{"formula": "Sn-for-Ru substitution at the Σ5 (310)[001] symmetric tilt grain boundary in RuAl of CsCl type", "case": "solute on the roomiest Ru site, 0.84 nm² of boundary per solute atom", "xc": "r2SCAN", "remark": "not checked against measurements", "segregation energy from a substitutional site in bulk RuAl (negative if bound) [eV]": -0.97}
{"formula": "S substituting for Al at the coincidence interface of RuAl(110) with N-terminated TiN(111)", "case": "1 solute per 1.64 nm², 13:21 surface unit cell match, twist angle 11.3°, TiN strain 1.7% and -1.2%", "xc": "PBEsol", "remark": "not checked against measurements; an idealized interface, with no sites tried inside the TiN", "segregation energy from a substitutional site in bulk RuAl (negative if bound) (most stable site) [eV]": 0.12}
{"formula": "P substituting for Al at the metastable form of the coincidence interface of RuAl(110) with O-terminated α-quartz SiO2(0001)", "case": "solute on an Al site, 2.7 Å from the interface, 1.26 nm²/solute, 10:6 matched surface cells, rotated 0°, SiO₂ strained by 1.1%/-1%", "xc": "r2SCAN", "remark": "not checked against measurements; an idealized interface, with no sites tried inside the SiO2; the partner has distorted; the clean interface may be only metastable; may not be fully relaxed; the host has moments that may be an artifact; the interface was relaxed in a higher electronic state", "segregation energy from a substitutional site in bulk RuAl (negative if bound) [eV]": -0.08}